Calculated properties

formula & space group & system & functional & remark & result \\
\hline
(101) surface of α-cristobalite SiO$_2$ with 4.9 Q³ silanols/nm² & - & band of the antisymmetric Si-O stretch of O bonded to two Si (one mode per cell) at the reacting site after the step O-H* + SiMe3(OMe) → O-SiMe2(OMe)* + CH4, supercell cross-section 1.6 nm² & r2SCAN+rVV10 & the product may have lower forms & mean length of the stretching bonds 1.609 Å; Cartesian force constant between the bond's two atoms (along the bond) 27.4 eV/Å² \\
m-O$_2$Zr & - & vacancy-Ga pair ($\mathrm{v_{O}}$–$\mathrm{Ga_{Zr}}$), charge +2, spin 1/2, on the O site with 3 Zr at a mean 2.09 Å, about C1 symmetry, nucleus: O with 1 Ga at 1.97 Å and 2 Zr at 2.18 to 2.68 Å, with the most spin & r2SCAN on HSE06 geometries & in a test radical the isotropic part was over 25% off the all-electron value & isotropic ¹⁷O hyperfine coupling a -97.6 MHz; axial ¹⁷O hyperfine coupling b (A∥ = a + 2b) -117 MHz \\
OZn & - & Ga-Cu pair ($\mathrm{Ga_{Zn}}$–$\mathrm{Cu_{Zn}}$), q = +1, S = 1/2, approximately C1 symmetry & DD-PBE0 on HSE06 geometries & - & net spin on all the Cu atoms 0.78 electrons; net spin on all the Ga atoms 0.00 electrons; net spin on all the O atoms 0.21 electrons; net spin on all the Zn atoms 0.01 electrons \\
an O vacancy holding one H in amorphous In-Nb oxide (In:Nb = 5:1) & - & mean over sites & HSE06 (relaxed in HSE06) + transition-state theory with r2SCAN prefactors & a learned potential made the glass; not checked against measurements & log10 of the lowest-barrier hop's rate per second (charge +1, from H on metal to a hydroxyl, at 100 °C) -2.9; log10 of the lowest-barrier hop's rate per second (charge +1, from H on metal to a hydroxyl, at 250 °C) 1.7; log10 of the lowest-barrier hop's rate per second (charge +1, from H on metal to a hydroxyl, at 400 °C) 4.4 \\
BN & F-43m & recoiling B atom, bonded to 4 N, 184-atom cell at 0 K, kicked along [0.27 -0.77 1], 48° from pointing at a bonded neighbour, on a line that passes 0.6 Å from the B atom 2.5 Å ahead, one trajectory after a recoil of 117 eV & r2SCAN molecular dynamics & - & potential energy over the perfect crystal's (at 1.98 fs) 8.57 eV; potential energy over the perfect crystal's (at 2.99 fs) 14.27 eV; potential energy over the perfect crystal's (at 4.57 fs) 32.88 eV; potential energy over the perfect crystal's (at 6.99 fs) 34.05 eV; potential energy over the perfect crystal's (at 10.09 fs) 35.92 eV; potential energy over the perfect crystal's (at 15.13 fs) 44.20 eV \\
NNb$_2$ & No. 162 & vacancy-assisted Sc migration, Nb-site substitutional–vacancy pair, vacancy also on the Nb site & RPBE on r2SCAN geometries & not checked against measurements; activation energies built on it missed their lab check & migration barrier (within the (001) plane) 3.01 eV; upper bound on the migration barrier (in all three dimensions) 3.55 eV; top of the highest hop in which the guest moves (above the lowest guest-vacancy pair) 2.20 eV \\
P-stacked bilayer of GaSe-type AlTe on the sliding path AbbA/BccB → AbbA/CaaC & - & site letters run upward through the stack, cations lowercase and anions uppercase & r2SCAN+rVV10 & this method missed its lab check & width of a shear domain wall (Frenkel-Kontorova model) 4.44 nm \\
gaseous YCl2(NMe2)⁻ & - & doublet, anion of: dichloro(dimethylamido)yttrium & ωB97X-D3(BJ) & - & Hirshfeld charge on the Y atom 0.19 e; Hirshfeld charge on each Cl atom -0.40 e; Hirshfeld charge on the dimethylamido ligand -0.39 e; Hirshfeld spin population on the Y atom 0.92; Hirshfeld spin population on each Cl atom 0.02; Hirshfeld spin population on the dimethylamido ligand 0.04 \\
amorphous GaZnO_x (Ga/Zn = 2/1) & - & Ga atom (bonded to 4 O; to 5 O without the defect; 2.28 Å from the defect) at an O vacancy (charge 0; the missing O was bonded to 2 Ga and 1 Zn; nearest metals Ga at 1.6 Å, Zn at 1.8 Å, Ga at 2.3 Å, Ga at 2.5 Å and Zn at 3.4 Å) & r2SCAN & not checked against measurements; a learned potential made the glass; with the core hole its sign may differ & initial-state Ga 1s binding-energy shift (relative to its element's mean in the defect-free film) 0.36 eV; initial-state Ga 1s binding-energy shift (relative to the same atom without the defect) 0.45 eV \\
amorphous In-Ga-Zn oxide (In:Ga:Zn = 1:3:2) & - & O atom (bonded to 1 In, 1 Ga and 2 Zn at 1.81 to 2.48 Å), defect-free, quenched sample 8 & HSE06 on r2SCAN geometries & such values missed their lab check; a learned potential made the glass & quadrupole coupling C_Q of ¹⁷O -2.62 MHz \\
polar orthorhombic (Pca21) HfO2 with Y on 6.25% of the cation sites and P on 6.25% of the cation sites & - & stress-free, one quasi-random Hf28Y2P2O64 cell, lowest unconstrained path found for polarization reversal in 32 formula units & HSE06 on r2SCAN+rVV10 geometries & - & computed band gap (at the transition state) 5.50 eV \\
(-111) HfF$_4$ surface & - & reaction Hf* + 4 F* + 3 SiCl4(g) → Hf vacancy + HfFCl3(g) + 3 SiFCl3(g) at a top Hf atom (originally bonded to 6 F), 1.78 nm^2 surface supercell & rev-vdW-DF2//r2SCAN+rVV10 & r2SCAN+rVV10 missed its lab check on which materials etch & overall reaction energy per atom removed 1.54 eV \\